Crystal & Symmetry & Case & Theory & Result \\
\hline
orthorhombic NbTl$_{3}$S$_{2}$Se$_{2}$ & Fmm2 & -1.2% biaxial strain in the (001) plane & GGA-PBEsol & distance from Tl to its farthest first-shell neighbor 3.966 Å; strain along the (001) plane normal 0.707 % \\
tetragonal Si$_{2}$CGe & I-42d & -1% biaxial strain in the (001) plane & r²SCAN & calculated bandgap energy 0.86 eV \\
monoclinic Al$_{3}$Ga$_{2}$Y$_{3}$N$_{8}$ & Cm & - & PET-OMAD-S (machine-learned potential) & enthalpy of formation -1.07 eV per atom \\
orthorhombic PtCoB$_{2}$ & Amm2 & - & SevenNet-l3i5 (machine-learned potential) & lowest zone-center optical phonon frequency (negative if imaginary) -167.5 cm⁻¹ \\
tetragonal Zn$_{2}$AuRe & P4/mmm & - & GGA-PBEsol & electronic density of states near the Fermi level (within about 0.2 eV) 0.572 states/eV per atom; Fermi-surface average of v$_{F}$ 4.472 10⁵ m/s \\
SnZnTe2 & R-3m & - & GGA-PBEsol & mean atomic volume 27.2 Å³/atom \\
Li3AuI4 & I4/mmm & - & GGA-PBE & mean atomic volume 28.0 Å³/atom \\
In$_{2}$GaAlO$_{6}$ & Cm & +6.75% shear strain between [100] and [010] & GGA-PBEsol & nearest-neighbor distance averaged over all atoms 1.935 Å; d$_{min}$(O–first shell) 1.856 Å; distance from O to its farthest first-shell neighbor 2.378 Å \\